First-principles data

According to DFT (r2SCAN), Br₂ClI₃Pt₂ in P1, #1 has an enthalpy of mixing ΔH_mix from the C2/c end members PtI₂Br and PtBrCl₂ of -2.053 meV per atom.